Lu3ScGa2Al2O12 (R3) was studied in PBE0 (remark: doubtful: it includes the strain energy of another functional's geometry), where its mixing enthalpy with respect to R3 Lu2GaAlO6 and R3 Sc2GaAlO6 equals 6.038 meV per atom.